{"formula": "VO2", "sg": "Pbcn, #60", "xc": "r2SCAN", "largest atomic moment [μB]": 0.85, "magnetisation [T]": 0.40, "size of the spin polarisation at Fermi level [%]": 100, "lead of parallel spins over the best other order [meV per magnetic atom]": 24}
{"formula": "Rb2AuRhI6", "sg": "P21/c", "xc": "r2SCAN+rVV10", "net moment [μB/atom]": 0.00}